- NH2-terminated α-cristobalite SiO2(101) at 4.9 NH2 nm⁻², etch step (*O)3SiF + HF(g) + HF(g) → (*O)2SiF2 + *OH + HF(g) (HF breaking the Si-O back bond, with a second HF as the proton's relay), 1.63 nm² slab model: r²SCAN+rVV10 (remark: the surface is metastable, as it has a lower form) change in supercell dipole along the outward surface normal, from the pre-reaction surface to the post-reaction surface free of gaseous products -0.22 e Å